{"formula": "cubic ordered Ga0.75Al0.25P", "sg": "P-43m", "case": "palladium at the aluminum position (PdAl), an ordered alloy", "xc": "hybrid DFT (HSE06)", "zero phonon line (electron capture at charge 0) [eV]": 1.43, "relaxation energy (electron capture at charge 0) [eV]": 0.21, "mean phonon energy (electron capture at charge 0) [meV]": 29, "lower bound on the Huang Rhys factor (electron capture at charge 0)": 7.3, "classical barrier to nonradiative capture (electron capture at charge 0) [eV]": 1.77, "emission peak if radiative (electron capture at charge 0) [eV]": 1.22}
{"formula": "MgZn3Se4", "sg": "P-43m", "case": "Sn on Zn's site, an ordered alloy", "xc": "hybrid DFT (HSE06)", "zero phonon line (electron capture at charge +2) [eV]": 1.36, "relaxation energy (electron capture at charge +2) [eV]": 0.56, "mean phonon energy (electron capture at charge +2) [meV]": 25, "lower bound on the Huang Rhys factor (electron capture at charge +2)": 22.3, "classical barrier to nonradiative capture (electron capture at charge +2) [eV]": 0.28, "emission peak if radiative (electron capture at charge +2) [eV]": 0.80}
{"formula": "CdTe", "case": "silicon at the cadmium position (SiCd)", "xc": "hybrid DFT (HSE06)", "remark": "a charge may not be stable", "zero phonon line (hole capture at charge +1) [eV]": 1.00, "relaxation energy (hole capture at charge +1) [eV]": 0.46, "mean phonon energy (hole capture at charge +1) [meV]": 15, "lower bound on the Huang Rhys factor (hole capture at charge +1)": 31.1, "classical barrier to nonradiative capture (hole capture at charge +1) [eV]": 0.16, "emission peak if radiative (hole capture at charge +1) [eV]": 0.54}
{"formula": "zinc-blende BP", "sg": "F-43m", "case": "platinum at the boron position (PtB)", "xc": "r²SCAN with HSE06 band edges", "zero phonon line (electron capture at charge +1) [eV]": 1.08, "relaxation energy (electron capture at charge +1) [eV]": 0.12, "mean phonon energy (electron capture at charge +1) [meV]": 60, "lower bound on the Huang Rhys factor (electron capture at charge +1)": 2.0, "classical barrier to nonradiative capture (electron capture at charge +1) [eV]": 1.87, "emission width at 300 K (electron capture at charge +1) [eV]": 0.22}
{"formula": "2H-MoTe2", "sg": "P63/mmc", "case": "lanthanum at the molybdenum position (LaMo)", "xc": "r²SCAN+rVV10 with HSE06 band edges", "remark": "the carriers may be the host's own; this method missed its lab check on levels", "zero phonon line (electron capture at charge 0) [eV]": 0.68, "relaxation energy (electron capture at charge 0) [eV]": 0.09, "mean phonon energy (electron capture at charge 0) [meV]": 18, "lower bound on the Huang Rhys factor (electron capture at charge 0)": 4.8, "classical barrier to nonradiative capture (electron capture at charge 0) [eV]": 1.01, "emission width at 300 K (electron capture at charge 0) [eV]": 0.16}
{"formula": "InAlP2", "sg": "P-4m2", "case": "Ge on In's site", "xc": "hybrid DFT (HSE06)", "remark": "a lower state may be missing; this method missed its lab check on levels", "zero phonon line (hole capture at charge 0) [eV]": 1.87, "relaxation energy (hole capture at charge 0) [eV]": 0.23, "mean phonon energy (hole capture at charge 0) [meV]": 39, "lower bound on the Huang Rhys factor (hole capture at charge 0)": 6.0, "classical barrier to nonradiative capture (hole capture at charge 0) [eV]": 2.85, "emission peak if radiative (hole capture at charge 0) [eV]": 1.63}
{"formula": "InAl3As4", "sg": "P-43m", "case": "Sr on In's site, an ordered alloy", "xc": "hybrid DFT (HSE06)", "remark": "not checked against measurements", "zero phonon line (electron capture at charge 0) [eV]": 1.66, "relaxation energy (electron capture at charge 0) [eV]": 0.22, "mean phonon energy (electron capture at charge 0) [meV]": 27, "classical barrier to nonradiative capture (electron capture at charge 0) [eV]": 2.43, "emission peak if radiative (electron capture at charge 0) [eV]": 1.45, "emission width at 300 K (electron capture at charge 0) [eV]": 0.26}
{"formula": "MgZnO2", "sg": "Pmc21", "case": "interstitial Au, an ordered alloy", "xc": "hybrid DFT (HSE06)", "remark": "a lower state may be missing; a charge may not be stable; this method missed its lab check on levels", "zero phonon line (electron capture at charge +2) [eV]": 3.57, "relaxation energy (electron capture at charge +2) [eV]": 1.05, "emission peak if radiative (electron capture at charge +2) [eV]": 2.52, "emission width at 300 K (electron capture at charge +2) [eV]": 0.61}
{"formula": "luzonite Ga3AlAs4", "sg": "P-43m", "case": "Sn on As's site, an ordered alloy", "xc": "r²SCAN with HSE06 band edges", "remark": "this method missed its lab check on levels", "zero phonon line (electron capture at charge 0) [eV]": 1.24}
{"formula": "cubic BN", "sg": "F-43m", "case": "interstitial manganese atom (Mn_i)", "xc": "hybrid DFT (HSE06)", "remark": "a lower state may be missing; a charge may not be stable; this method missed its lab check on levels", "zero phonon line (hole capture at charge 0) [eV]": 4.77, "relaxation energy (hole capture at charge 0) [eV]": 0.68, "mean phonon energy (hole capture at charge 0) [meV]": 115, "lower bound on the Huang Rhys factor (hole capture at charge 0)": 6.0, "classical barrier to nonradiative capture (hole capture at charge 0) [eV]": 6.11, "emission peak if radiative (hole capture at charge 0) [eV]": 4.08}
{"formula": "zinc-blende GaSb", "sg": "F-43m", "case": "Pd on Ga's site", "xc": "DD-RSH-CAM", "remark": "an unsure finite-size correction; may be too deep", "zero phonon line (hole capture at charge -2) [eV]": 0.66, "relaxation energy (hole capture at charge -2) [eV]": 0.09, "mean phonon energy (hole capture at charge -2) [meV]": 19, "lower bound on the Huang Rhys factor (hole capture at charge -2)": 4.5, "classical barrier to nonradiative capture (hole capture at charge -2) [eV]": 0.93, "emission peak if radiative (hole capture at charge -2) [eV]": 0.57}
{"formula": "GaAl7N8", "sg": "Cm", "case": "Ca on Ga's site, an ordered alloy", "xc": "DD-RSH-CAM", "remark": "a lower state may be missing; this method missed its lab check on levels", "zero phonon line (electron capture at charge 0) [eV]": 4.32, "relaxation energy (electron capture at charge 0) [eV]": 0.85, "mean phonon energy (electron capture at charge 0) [meV]": 74, "lower bound on the Huang Rhys factor (electron capture at charge 0)": 11.5, "classical barrier to nonradiative capture (electron capture at charge 0) [eV]": 3.54, "emission peak if radiative (electron capture at charge 0) [eV]": 3.47}